Simulation summary

amorphous indium-zinc oxide (5:1 In:Zn), O atom (bonded to 4 In; 3.40 Å from the defect) at two interstitial H from a split H2 (charge 0; as one H on metal and a hydroxyl; the metals nearest to either H are In at 1.8 Å, Zn at 2.3 Å, In at 2.6 Å, In at 2.8 Å and In at 3.2 Å) by LAK on r2SCAN geometries (remark: such values missed their lab check; a learned potential made the glass) → oxygen-17 quadrupolar coupling C_Q 2.49 MHz
pristine Al(111), ordered monolayer of the phosphonic acid C12H24F3O3P (R-PO(OH)2 → RPO3H* + ½ H2, R = 12,12,12-trifluorododecyl), 4.84 × 10¹⁴ molecules/cm², 1 per cell by optB88-vdW on rev-vdW-DF2 geometries (remark: this kind of calculation missed its lab check; such changes were mostly too negative; noisy by about 0.05 eV; a thicker slab binds a little more weakly) → work-function modification Δϕ due to the coating -0.41 eV
cleavage of the Si–O bond by aqueous OH⁻ in the SiF₃-OSi(OH)₃ cluster model of SiO₂, 1 additional explicit water molecule(s), etchant 1 mol/L, associative pathway by ωB97M-V/SMD//B3LYP-D4 (remark: this method missed its lab check; with so few waters the separated reactants lie too high, so the etchant seems too reactive) → G_rel of the reactant complex (RC) at 25 °C, with the infinitely separated reactants set to zero -41.6 kJ mol⁻¹, relative Gibbs energy of TS1 (Si-O bond forming and H transfer, 25 °C, separated reactants taken as zero) -36.7 kJ mol⁻¹, relative free energy ΔG of the adduct IM1 at 25 °C (separated reactants taken as zero) -115.1 kJ mol⁻¹, ΔG(separated reactants → transition state 2) for forming the Si–O bond at 25 °C -84.6 kJ mol⁻¹, ΔG of the second intermediate vs. separated reactants (adduct, 25 °C) -84.8 kJ mol⁻¹, G(TS3, Si-O breaking + H transfer) − G(separated reactants) at 25 °C -26.5 kJ mol⁻¹
m-HfO₂, Rhᵢ center, charge +2, spin 1/2, about Ci symmetry, nucleus: O with 3 Hf at 2.04 to 2.12 Å, 4.99 Å from the atom with the most spin, mean of 2 alike by DD-PBE0 on HSE06 geometries → ¹⁷O A_iso -0.95 MHz, anisotropic ¹⁷O hyperfine coupling constant b (A∥ = a + 2b) -0.62 MHz, ¹⁷O quadrupole coupling constant -0.76 MHz, site spin magnetisation (Voronoi-cell integration) 0.003 electrons